Calculations on a Zn atom (bonded to 4 O; 3.80 Å from the defect) at interstitial H (charge +1; as a hydroxyl; nearest metals Zn at 2.2 Å, Ga at 2.3 Å, In at 2.4 Å, In at 2.6 Å and Zn at 2.7 Å) in amorphous InGaZnO4 with HSE06 on r²SCAN geometries (remark: such values missed their lab check; a learned potential made the glass) yield a ⁶⁷Zn quadrupole coupling C_Q (eQV_zz/h) of -21.1 MHz.
Calculations on Y-doped m-HfO2 (P21/c), 12.5 cat% Y, with 3.12% compensating O vacancies (polar-phase (001) in-plane lattice, ε∥ = 0%, this phase in its lowest-energy epitaxial orientation, single quasirandom Hf28Y4O62 supercell) with r²SCAN+rVV10 (remark: not checked against measurements) yield a minimum pseudocubic lattice parameter of 5.057 Å, an intermediate pseudo-cubic cell parameter of 5.244 Å and a largest of the three pseudocubic cell lengths of 5.293 Å.
With ωB97M-V//r²SCAN+rVV10, we obtain for the etch step (*O)SiF3 + HF(g) + HF(g) → *OH + HF(g) + SiF4(g) (HF breaking the last Si-O back bond, with a second HF as the proton's relay; once the site has reacted with 2 HF) on amorphous SiO2 surface with an OH density of 4.1 nm⁻² (site with one Si atom initially bonded to three F (1.56, 1.57, 1.57 Å) and one O (1.60 Å), 1.45 nm² surface cell) (remark: r2SCAN+rVV10 missed its lab check on barriers; a better way to the gas may need less; a higher saddle may lie on the way; one patch of a glass that a learned potential made; one site of one small amorphous model; the surface is metastable, as it has a lower form) an overall energy barrier, desorption included (largest energy rise from any state to any later state) of 1.03 eV.
With transition-state theory on optB88-vdW//r²SCAN+rVV10, we obtain for the reaction [C5H6O2]H* + Hf(MeCp)2Me(OMe) → [C5H6O2]Hf(MeCp)2(OMe)* + CH4 (Hf(MeCp)2Me(OMe) = methoxo(methyl)bis(methylcyclopentadienyl)hafnium) at a full inhibitor layer of acetylacetone (enol) (bound by Hacac → C5H7O2* + ½ H2; 2.5 per nm²) on clean Ru(0001) surface (1.57 nm² supercell, gas pressure 10 Pa) (remark: not checked against measurements; with estimated vibrations) a log10 of the net rate per site in s⁻¹ at 150 °C, ignoring competing reactions of -4.0, a log10 of the net rate per site in s⁻¹ at 250 °C, ignoring competing reactions of -4.1 and a log10 of the net rate per site in s⁻¹ at 350 °C, ignoring competing reactions of -4.1.
With r²SCAN on r²SCAN+rVV10 geometries, we obtain for a surface Pt atom (bonded to 9 Pt, and to C of the adsorbate; 0.1 Å above the adsorbate-free surface's top heavy atom) beside the adsorbed product of the step RuCp2 → C10H9Ru* + H* (RuCp2 dissociates at a C-H bond of a ring) on clean Pt(111) surface (θ = 0.94 nm⁻²) (remark: the program warned about the relaxation's electronic state; the product may have lower forms) a Bader charge on Pt in the ground state of 0.08 e and a final-state partial charge on Pt from Bader analysis, including the charge of the core hole of 0.10 e.
With HSE06 on r²SCAN geometries, we obtain for the nearest metal to an H on metal at an O vacancy holding one H (charge -1; with two electrons trapped on metals) in amorphous gallium zinc oxide with an atomic Ga:Zn ratio of 2:1 (remark: such values missed their lab check; a learned potential made the glass; most sites are probably less stable than at charge +1) a site-averaged magnitude of the ⁷¹Ga NMR quadrupolar coupling C_Q (4 such Ga sites) of 23.5 MHz, a smallest absolute ⁷¹Ga NQCC (C_Q) across 4 sites where that atom is Ga of 12.7 MHz, a greatest absolute value of e²qQ/h (C_Q) for ⁷¹Ga among 4 such sites occupied by gallium of 40.4 MHz and a 1σ spread in the absolute ⁷¹Ga quadrupole coupling constant C_Q across 4 sites where the atom is Ga of 12.1 MHz.
With HSE06 on r²SCAN geometries, we obtain for an O atom (bonded to 1 Ga and 3 Zn; to 1 Ga and 2 Zn without the defect; 3.95 Å from the defect) at interstitial H (charge -1; as a hydroxyl; nearest metals Zn at 2.4 Å, Zn at 2.5 Å, Zn at 2.5 Å, Ga at 2.7 Å and In at 2.8 Å) in amorphous In-Ga-Zn-O (In:Ga:Zn = 5:1:6) (remark: such values missed their lab check; a learned potential made the glass; it may ionize in a larger cell; metals trap two of the electrons, and in HSE06 such forms are almost never as stable as charge +1; includes a lasting rearrangement of the glass; the sign means little, as η is near 1) a nuclear quadrupole coupling constant C_Q of ¹⁷O of -1.72 MHz.
With DFT-PBEsol, we obtain for t-phase ZrO2 (P42/nmc) with 3.12% Be (cation-site basis) and 1.56% compensating O vacancies (O-site basis) (polar-phase (001) in-plane lattice, ε∥ = -2%, this phase in its lowest-energy epitaxial orientation, single quasirandom Zr31BeO63 supercell) (remark: the same calculation in r2SCAN+rVV10 missed its lab check) a one third of the trace of the static dielectric tensor at fixed strain of 41.5, a clamped out-of-plane static dielectric constant with the c axis lying in the film plane of 54.3, a smallest principal static relative permittivity, strain-clamped of 20.9, a middle eigenvalue of the static dielectric tensor at fixed strain of 47.6 and a maximum principal value of the clamped static dielectric tensor (constant strain) of 55.9.
Calculations on the gas-phase dissociative ionization e⁻ + SiMe2Cl → SiMe2⁺ + Cl + 2 e⁻ with CCSD(T)//ωB97X-D3(BJ) (remark: not checked against measurements) yield a reaction threshold energy from thermochemistry at 0 K of 11.57 eV.
Calculations on an O atom (neighbours Zn at 2.02 Å (which has 3 O), Zn at 2.03 Å (5 O), In at 2.06 Å (5 O), In at 2.15 Å (5 O); 2.67 Å from the defect) at an O vacancy (charge 0; the missing O was bonded to 3 In and 1 Zn; nearest metals Zn at 1.8 Å, In at 2.0 Å, In at 2.5 Å, In at 2.7 Å and Zn at 2.8 Å) in amorphous indium zinc oxide with an atomic In:Zn ratio of 1:1 with HSE06 ΔSCF on r²SCAN geometries (remark: not checked against measurements; a learned potential made the glass) yield an oxygen 1s core-level binding energy minus its mean value in the film without defects of 0.21 eV.
With LAK on r²SCAN geometries, we obtain for an O atom (bonded to 1 In, 1 Ga and 2 Zn; 3.92 Å from the defect) at interstitial H (charge +1; as a hydroxyl; nearest metals Ga at 2.3 Å, Zn at 2.6 Å, Ga at 2.9 Å, In at 3.1 Å and Ga at 3.2 Å) in amorphous In-Ga-Zn-O (In:Ga:Zn = 2:2:1) (remark: such values missed their lab check; a learned potential made the glass; includes a lasting rearrangement of the glass) a nuclear quadrupole coupling constant C_Q of ¹⁷O of 1.98 MHz.
Calculations on rhombohedral SrAg4Sb2 (R-3m) (relaxed using the r2SCAN functional) with PBEsol + Boltzmann transport with a constant mean free path (remark: not checked against measurements) yield an orbital contribution to the transverse MR ratio (3-axis avg., B·λ = 100 T·nm) of 1.3 %, an orbital contribution to the transverse MR ratio (3-axis avg., B·λ = 1000 T·nm) of 49 %, a longitudinal orbital magnetoresistance Δρ/ρ at Bℓ = 100 T nm, averaged over three axes of 0.50 % and a longitudinal orbital magnetoresistance Δρ/ρ at Bℓ = 1000 T nm, averaged over three axes of 16 %.
Calculations on the gas-phase dissociation AcOtBu → OtBu + CH3CO (parent molecule: tert-butyl acetate) with r²SCAN-D4//ωB97X-D3(BJ) (remark: not checked against measurements) yield an energy required to break the bond at T = 0 K of 3.99 eV.
With r²SCAN+rVV10, we obtain for initially bare amorphous Al2O3, after adsorbing 7.2 HF per nm² (1.11 nm² cell) (remark: a rebuilt layer, which a real surface needn't reach; from a provisional projection; one patch of a glass that a learned potential made) a mean ICOHP in the starting surface of the aluminum–oxygen back bonds that remain intact, surface Al subsequently bonded to 1 added F of -6.15 eV and a ⟨ICOHP⟩ of intact Al–O backbonds, after modification, surface Al with 1 added F of -5.73 eV.
Calculations on acetylacetone (enol) adsorbed on amorphous HfO2 with 6.7 OH per nm² (1.19 nm² cell, gas at 10 Pa) with transition-state theory on r²SCAN+rVV10 (remark: not checked against measurements; one patch of a glass that a learned potential made) yield a base-10 logarithm of the equilibrium fractional coverage of the intact adsorbate at 250 °C, without reactions of -1.3.
Calculations on an O atom (bonded to 3 In and 1 Zn; 2.52 Å from the defect) at an O vacancy (charge +2; the missing O was bonded to 3 In and 1 Ga; nearest metals Ga at 2.2 Å, In at 2.3 Å, In at 2.4 Å, In at 2.5 Å and Zn at 3.2 Å) in amorphous In-Ga-Zn-O (In:Ga:Zn = 3:1:2) with DFT-r2SCAN (remark: not checked against measurements; a learned potential made the glass; without the cell's charged background, about 0.2 eV higher per unit of positive charge; with the core hole its sign may differ) yield an O 1s binding energy shift in the initial-state approximation, relative to the O mean in the pristine film of 0.24 eV and an initial-state chemical shift of the O 1s XPS binding energy from the same atom's defect-free value of 0.64 eV.